Calculated properties

Within r2SCAN+rVV10, SrSnAs [P4/nmm] is found to have a mean ε2 over 800–2500 nm (interband only, no Drude term) of 4.9.

Within r2SCAN, Zr4IrPd3 [Pm] is found to have a mean ε2 over 800–2500 nm (interband only, no Drude term) of 37.

SrAg2Si2 [I4/mmm] was studied in r2SCAN, where its mean ε2 over 800–2500 nm (interband only, no Drude term) equals 13.

La2CuSb4 [P-4m2] was studied in r2SCAN+rVV10, where its mean ε2 over 800–2500 nm (interband only, no Drude term) equals 17.

Within r2SCAN, NiGaGe [R-3m] is found to have a mean ε2 over 800–2500 nm (interband only, no Drude term) of 20.

Rh8Zn5B4 [Cmmm] was studied in r2SCAN, where its mean ε2 over 800–2500 nm (interband only, no Drude term) equals 27.

Within r2SCAN+rVV10, MoSb [P4/nmm] is found to have a mean ε2 over 800–2500 nm (interband only, no Drude term) of 14.

HfNb3C4 [Cmmm] was studied in r2SCAN, where its mean ε2 over 800–2500 nm (interband only, no Drude term) equals 18.

SrCuIn2 [Cmcm] was studied in r2SCAN, where its mean ε2 over 800–2500 nm (interband only, no Drude term) equals 28.

YIrAs [P-62m] was studied in r2SCAN, where its mean ε2 over 800–2500 nm (interband only, no Drude term) equals 26.

V2RhIr [Amm2] was studied in r2SCAN, where its mean ε2 over 800–2500 nm (interband only, no Drude term) equals 38.

Within r2SCAN, Pd6Cu5Sb [Cmmm] is found to have a mean ε2 over 800–2500 nm (interband only, no Drude term) of 36.

Co3Ir [Pmmn] was studied in r2SCAN, where its mean ε2 over 800–2500 nm (interband only, no Drude term) equals 38.

LaRhSi2 [Cmcm] was studied in r2SCAN, where its mean ε2 over 800–2500 nm (interband only, no Drude term) equals 24.

Within r2SCAN, Ca2YPt9 [R-3m] is found to have a mean ε2 over 800–2500 nm (interband only, no Drude term) of 49.

HfTi2Zn3 [P-3m1] was studied in r2SCAN, where its mean ε2 over 800–2500 nm (interband only, no Drude term) equals 33.